Simulation summary

hydroxylated monoclinic HfO2 (-111) facet with 2.3 terminal OH and 2.3 μ-OH groups per nm², C atom (in C3NiO3; bonded to O and Ni, and to Hf of the surface) of the adsorbed product of the step Ni(CO)4 → Ni(CO)3* + CO, at a coverage of 0.76/nm² by r2SCAN ΔSCF on r2SCAN+rVV10 geometries (remark: not checked against measurements; the product may have lower forms; less sure, as electrons probably drifted into a level that the hole pulls down) -> ΔBE(C 1s) vs. C bonded to O and Ni in Ni(CO)4(g) -1.72 eV, final-state effect on the C 1s CLS relative to gaseous Ni(CO)4 (C bonded to O and Ni) -1.40 eV